DFT results

When Hf2Ge in No. 140 (+1.5% strain applied along the [001] axis) is calculated with DFT-PBEsol, the volume is 18.9 Å³ per atom.

When WFe3 in No. 123 is calculated with MACE-MPA-0 (machine-learned potential), the shear modulus (Hill average) is 74.32 GPa, the Young's modulus (Hill average) is 198.1 GPa, the elastic constant C11 is 255.7 GPa, the elastic constant C12 is 172.2 GPa, the elastic constant C13 is 165.7 GPa and the elastic constant C33 is 259.2 GPa.